According to DFT (r2SCAN), Y2MgB4O10 in P21/c has a V/N of 9.0 Å³ per atom.
At the DFT-PBE level, BaGdAuTe₃ in Cmcm shows a V/N of 32.9 Å³ per atom.
According to DFT-PBE, Cs₂TaSbTe₂ in Cmcm has a V/N of 53.2 Å³ per atom.
At the DFT (r2SCAN) level, Na₂Li₃(N₃)₅ in C2/m shows a V/N of 12.1 Å³ per atom.